amorphous In-Ga oxide (In:Ga = 1:1), O atom (of a hydroxyl; neighbours Ga at 1.96 Å (which has 5 O), In at 2.09 Å (6 O); H at 1.008 Å; 1.01 Å from the defect) at interstitial H (charge +1; as a hydroxyl; nearest metals Ga at 2.5 Å, Ga at 2.7 Å, In at 2.7 Å, In at 2.7 Å and Ga at 2.8 Å), 1 eV broadening, energy scale calibrated to ZnO's measured peak by LAK with a full core hole on r²SCAN geometries (remark: not checked against measurements; a learned potential made the glass) → O K-edge absorption cross section at the 1st of 2 peaks 0.89 Mb, oxygen K-edge photoabsorption cross section at peak 2 of 2 1.20 Mb
amorphous In-Ga-Zn-O (In:Ga:Zn = 1:1:4), O atom (neighbours Zn at 1.90 Å (which has 4 O), Zn at 1.90 Å (4 O), In at 2.10 Å (5 O)), melt-quench model no. 1, without defects, 1 eV smearing, energy calibration from the experimental ZnO peak position by LAK with a full core hole on r²SCAN geometries (remark: not checked against measurements; a learned potential made the glass) → O K-edge absorption cross section at the 1st of 3 peaks 0.88 Mb, oxygen K-edge photoabsorption cross section at peak 2 of 3 0.74 Mb, photoabsorption cross-section σ at the 3rd of 3 O K-edge peaks 0.46 Mb
amorphous In-Ga-Zn-O (In:Ga:Zn = 4:2:3), O atom (neighbours Zn at 1.86 Å (which has 4 O), Zn at 1.94 Å (4 O), In at 2.06 Å (4 O)), melt-quench model no. 3, without defects, 1 eV smearing, energy calibration from the experimental ZnO peak position by LAK with a full core hole on r²SCAN geometries (remark: not checked against measurements; a learned potential made the glass) → O K-edge absorption cross section at the 1st of 3 peaks 0.83 Mb, oxygen K-edge photoabsorption cross section at peak 2 of 3 1.09 Mb, photoabsorption cross-section σ at the 3rd of 3 O K-edge peaks 0.44 Mb
amorphous In-Ga oxide (In:Ga = 3:1), O atom (of a hydroxyl; neighbours In at 2.21 Å (which has 6 O), In at 2.25 Å (6 O), In at 2.41 Å (7 O); H at 0.973 Å; 0.97 Å from the defect) at interstitial H (charge +1; as a hydroxyl; nearest metals In at 2.7 Å, In at 2.8 Å, In at 2.8 Å, Ga at 3.0 Å and In at 3.2 Å), 1 eV broadening, energy scale calibrated to ZnO's measured peak by r²SCAN with half a core hole (remark: not checked against measurements; a learned potential made the glass; includes a lasting rearrangement of the glass) → O K-edge absorption cross section at the 1st of 3 peaks 1.08 Mb, oxygen K-edge photoabsorption cross section at peak 2 of 3 0.92 Mb, photoabsorption cross-section σ at the 3rd of 3 O K-edge peaks 0.89 Mb
amorphous InGaZnO<sub>4</sub> (a-InGaZnO<sub>4</sub>), O atom (neighbours Ga at 1.90 Å (which has 4 O), Ga at 2.00 Å (5 O), In at 2.11 Å (5 O), Zn at 2.25 Å (5 O)), melt-quench model no. 3, without defects, 1 eV smearing, energy calibration from the experimental ZnO peak position by r²SCAN with a full core hole (remark: not checked against measurements; a learned potential made the glass) → O K-edge absorption cross section at the 1st of 2 peaks 1.24 Mb, oxygen K-edge photoabsorption cross section at peak 2 of 2 0.89 Mb
amorphous In-Ga-Zn-O (In:Ga:Zn = 1:1:2), O atom (neighbours Zn at 1.98 Å (which has 3 O), In at 2.08 Å (6 O), In at 2.16 Å (6 O); 3.37 Å from the defect) at an O vacancy (charge 0; the missing O was bonded to 1 In and 2 Zn; nearest metals In at 1.8 Å, Zn at 1.8 Å, Zn at 2.2 Å, Zn at 2.8 Å and In at 3.4 Å), 1 eV smearing, energy calibration from the experimental ZnO peak position by LAK with a full core hole on r²SCAN geometries (remark: not checked against measurements; a learned potential made the glass) → O K-edge absorption cross section at the 1st of 3 peaks 0.81 Mb, oxygen K-edge photoabsorption cross section at peak 2 of 3 0.76 Mb, photoabsorption cross-section σ at the 3rd of 3 O K-edge peaks 0.57 Mb
amorphous In-Ga-Zn-O (In:Ga:Zn = 5:1:6), O atom (neighbours Zn at 1.89 Å (which has 4 O), Zn at 1.91 Å (4 O), Zn at 2.07 Å (3 O), In at 2.21 Å (7 O); 2.88 Å from the defect) at an O vacancy (charge 0; the missing O was bonded to 1 In and 3 Zn; nearest metals In at 1.5 Å, Zn at 1.5 Å, Zn at 2.4 Å, Zn at 2.9 Å and In at 3.5 Å), 1 eV smearing, energy calibration from the experimental ZnO peak position by LAK with a full core hole on r²SCAN geometries (remark: not checked against measurements; a learned potential made the glass; it may ionize in a larger cell) → O K-edge absorption cross section at the 1st of 3 peaks 1.11 Mb, oxygen K-edge photoabsorption cross section at peak 2 of 3 0.68 Mb, photoabsorption cross-section σ at the 3rd of 3 O K-edge peaks 0.44 Mb
amorphous In-Ga-Zn oxide (In:Ga:Zn = 1:3:6), O atom (neighbours Ga at 1.82 Å (which has 4 O), Zn at 1.95 Å (4 O), Zn at 1.99 Å (4 O); 2.77 Å from the defect) at an O vacancy (charge +2; the missing O was bonded to 1 In, 2 Ga and 1 Zn; nearest metals Zn at 2.3 Å, In at 2.6 Å, Ga at 2.8 Å, Ga at 2.9 Å and Ga at 3.1 Å), 1 eV broadening, energy scale calibrated to ZnO's measured peak by LAK with a full core hole on r²SCAN geometries (remark: not checked against measurements; a learned potential made the glass) → O K-edge absorption cross section at the 1st of 2 peaks 1.04 Mb, oxygen K-edge photoabsorption cross section at peak 2 of 2 0.39 Mb